Calculated properties

Boron-site carbon ($\mathrm{C_{B}}$) in TiMoB$_{4}$ [P6/mmm, #191] (1-in-16 replacement) was studied in MS-PBEl, where its DOS near E$_{F}$ (about ±0.4 eV) equals 0.361 states/eV per atom.
the Cs$_{2}$TcBr$_{6}$(110) surface [Fm$\bar{3}$m, #225] (3.7 Å thick film) was studied in PBEsol, where its WF equals 5.17 eV.
An ultrathin sheet of kermesite (antimony oxysulfide) (2-layer slab) was studied in vdW-DF3-opt2, where its ionization potential equals 5.46 eV.
ZnCdSn2As3Sb [P1] was studied in PBEsol+D3 (remark: doubtful: it includes the strain energy of another functional's geometry), where its E$_{mix}$ (ref. Cd$_{2}$Sn$_{2}$As$_{3}$Sb and Zn$_{2}$Sn$_{2}$As$_{3}$Sb, both C2) equals 2.986 meV/atom.
inverse perovskite Yb$_{3}$PbO was studied in revTPSS, where its DOS near E$_{F}$ (about ±0.4 eV) equals 0.056 states/eV per atom.
Within PBEsol, aluminum-site titanium ($\mathrm{Ti_{Al}}$) (site 2 of 3) in ordered In$_{0.25}$Ga$_{0.375}$Al$_{0.375}$P [Pm, #6] (1-in-6 replacement) is found to have an energy of substitution of 0.89 eV.
the Sr$_{2}$CuGaO$_{3}$S(100) surface [P4/nmm, #129] (9.6 Å thick film) was studied in r2SCAN, where its mean NN distance equals 2.139 Å, its separation of the film's two opposite outermost atomic planes equals 8.028 Å and its shortest interatomic contact equals 1.822 Å.
A neutral oxygen vacancy ($\mathrm{V_{O}}$) (site 4 of 4) in KH$_{3}$Cu$_{2}$S$_{2}$O$_{10}$ [C2/m, #12] (36-atom supercell, elemental reference states) was studied in HSE06, where its energy of formation equals 3.05 eV.